Relaxed structures from a DFT study of B2H6 adsorbed on a free monolayer of WS2

They can include metastable forms and reference structures, such as a clean host or a free molecule. Learned potentials proposed many of the starting structures, and made any amorphous part.

A slab (B2H6S32W16), relaxed in r2SCAN+rVV10 with the first atom held:
56
Lattice="12.6823 0 0 -6.3411 10.9832 0 0 0 24" pbc="T T F"
S 1.585 0.915 5
S 4.756 0.914 5.001
S 7.927 0.915 5
S 11.097 0.914 5.001
S 0 3.66 5.001
S 3.171 3.66 5.001
S 6.341 3.66 5.001
S 9.512 3.66 5.001
S -1.585 6.405 4.999
S 1.586 6.405 5
S 4.756 6.406 5.001
S 7.926 6.405 5
S -3.17 9.152 5.001
S 0 9.152 5.001
S 3.171 9.152 5.001
S 6.341 9.152 5
W 0 1.83 6.563
W 3.17 1.829 6.563
W 6.342 1.829 6.562
W 9.512 1.829 6.563
W -1.585 4.575 6.563
W 1.586 4.575 6.563
W 4.756 4.575 6.563
W 7.926 4.575 6.563
W -3.17 7.32 6.561
W 0 7.32 6.561
W 3.171 7.321 6.563
W 6.341 7.321 6.563
W -4.757 10.068 6.562
W -1.585 10.068 6.564
W 1.587 10.068 6.562
W 4.756 10.067 6.563
S 1.585 0.915 8.126
S 4.756 0.917 8.125
S 7.927 0.915 8.126
S 11.097 0.915 8.126
S 0 3.66 8.125
S 3.171 3.66 8.126
S 6.341 3.66 8.125
S 9.512 3.66 8.125
S -1.585 6.406 8.125
S 1.585 6.406 8.125
S 4.756 6.406 8.125
S 7.927 6.406 8.125
S -3.174 9.149 8.122
S 0.003 9.149 8.122
S 3.171 9.152 8.126
S 6.341 9.152 8.126
H -1.588 9.696 10.549
H 3.303 0.027 11.117
H 6.203 0.026 11.122
B -2.466 10.028 11.466
B -0.713 10.027 11.47
H -0.131 9.048 11.812
H -3.05 9.05 11.807
H -1.59 10.345 12.397

A slab (B2H6S32W16), relaxed in r2SCAN+rVV10 with the first atom held:
56
Lattice="12.6823 0 0 -6.3411 10.9832 0 0 0 24" pbc="T T F"
S 1.585 0.915 5
S 4.756 0.915 5
S 7.927 0.915 5
S 11.097 0.915 5
S 0 3.662 5
S 3.171 3.661 5
S 6.341 3.662 5
S 9.512 3.661 5
S -1.584 6.406 4.999
S 1.586 6.407 5.001
S 4.756 6.407 5.001
S 7.926 6.406 4.999
S -3.17 9.152 4.998
S 0 9.152 5
S 3.171 9.152 5.001
S 6.341 9.152 5
W -0.001 1.831 6.561
W 3.171 1.831 6.561
W 6.343 1.831 6.561
W 9.512 1.83 6.562
W -1.585 4.576 6.562
W 1.585 4.576 6.563
W 4.756 4.576 6.563
W 7.927 4.576 6.562
W -3.17 7.321 6.56
W 0 7.322 6.562
W 3.171 7.322 6.563
W 6.342 7.322 6.562
W -4.756 10.066 6.562
W -1.585 10.066 6.562
W 1.585 10.068 6.563
W 4.756 10.068 6.563
S 1.583 0.915 8.121
S 4.759 0.915 8.121
S 7.927 0.915 8.125
S 11.097 0.915 8.125
S 0 3.661 8.125
S 3.171 3.66 8.126
S 6.342 3.661 8.125
S 9.512 3.661 8.125
S -1.586 6.407 8.124
S 1.585 6.407 8.125
S 4.757 6.407 8.125
S 7.927 6.407 8.124
S -3.17 9.15 8.123
S 0 9.152 8.125
S 3.171 9.153 8.125
S 6.342 9.152 8.125
H 3.175 0.392 10.617
H -4.616 9.997 11.015
H -1.722 9.993 11.02
B -4.045 10.929 11.484
B -2.292 10.927 11.488
H 1.711 0.874 11.941
H 4.635 0.87 11.947
H -3.171 10.501 12.37

A slab (B2H6S32W16), relaxed in r2SCAN+rVV10 with the first atom held:
56
Lattice="12.6823 0 0 -6.3411 10.9832 0 0 0 24" pbc="T T F"
S 1.585 0.915 5
S 4.754 0.915 5
S 7.925 0.915 5.001
S 11.097 0.916 5
S 0 3.663 5
S 3.17 3.662 5.001
S 6.34 3.663 5
S 9.511 3.662 5.001
S -1.586 6.408 5.002
S 1.584 6.408 5.001
S 4.755 6.408 5.001
S 7.926 6.407 5.002
S -3.171 9.153 5.002
S -0.001 9.153 5.001
S 3.17 9.153 5
S 6.341 9.153 5.001
W 0.001 1.832 6.561
W 3.17 1.831 6.563
W 6.339 1.832 6.562
W 9.511 1.832 6.561
W -1.586 4.577 6.564
W 1.585 4.577 6.563
W 4.755 4.577 6.563
W 7.926 4.577 6.564
W -3.171 7.323 6.564
W -0.001 7.323 6.564
W 3.17 7.323 6.563
W 6.34 7.323 6.564
W -4.757 10.069 6.563
W -1.586 10.069 6.564
W 1.585 10.067 6.563
W 4.755 10.068 6.562
S 1.584 0.916 8.125
S 4.755 0.916 8.126
S 7.923 0.916 8.122
S 11.099 0.917 8.12
S 0 3.662 8.125
S 3.17 3.662 8.125
S 6.34 3.662 8.126
S 9.511 3.661 8.126
S -1.586 6.407 8.126
S 1.585 6.408 8.126
S 4.755 6.408 8.126
S 7.925 6.407 8.126
S -3.171 9.154 8.126
S 0 9.153 8.127
S 3.17 9.152 8.125
S 6.34 9.154 8.126
H 9.517 0.47 10.585
H 4.712 10.209 11.081
H 1.817 10.061 11.181
B 8.693 0.082 11.53
B 10.443 0.172 11.467
H 10.987 1.173 11.805
H 8.075 1.024 11.909
H 3.276 10.775 12.42

A slab (B2H6S32W16), relaxed in r2SCAN+rVV10 with the first atom held:
56
Lattice="12.6823 0 0 -6.3411 10.9832 0 0 0 24" pbc="T T F"
S 1.585 0.915 5
S 4.756 0.914 5
S 7.926 0.914 5.001
S 11.096 0.914 5.001
S -0.001 3.66 5.002
S 3.171 3.661 5.001
S 6.341 3.66 5.002
S 9.511 3.661 5.001
S -1.586 6.405 5.002
S 1.585 6.405 5.002
S 4.756 6.406 5.002
S 7.926 6.405 5.002
S -3.17 9.151 5
S 0 9.151 5.002
S 3.169 9.15 5
S 6.341 9.15 5
W 0 1.83 6.563
W 3.172 1.831 6.562
W 6.341 1.829 6.564
W 9.51 1.83 6.563
W -1.586 4.575 6.564
W 1.585 4.575 6.564
W 4.755 4.575 6.564
W 7.926 4.575 6.564
W -3.171 7.321 6.564
W 0 7.321 6.564
W 3.17 7.321 6.564
W 6.341 7.321 6.564
W -4.756 10.066 6.561
W -1.586 10.067 6.563
W 1.585 10.067 6.564
W 4.756 10.065 6.561
S 1.589 0.913 8.12
S 4.755 0.914 8.126
S 7.926 0.914 8.126
S 11.094 0.911 8.122
S -0.001 3.66 8.127
S 3.171 3.66 8.127
S 6.341 3.66 8.127
S 9.511 3.66 8.127
S -1.586 6.406 8.127
S 1.585 6.405 8.127
S 4.756 6.406 8.126
S 7.926 6.406 8.127
S -3.171 9.152 8.125
S 0 9.152 8.126
S 3.171 9.152 8.126
S 6.341 9.153 8.126
H 0.03 1.23 10.585
H 1.326 2.636 11.293
H 11.138 2.213 11.425
B 0.914 1.54 11.505
B 11.865 1.285 11.584
H 1.645 0.615 11.658
H 11.448 0.19 11.789
H 0.067 1.583 12.512
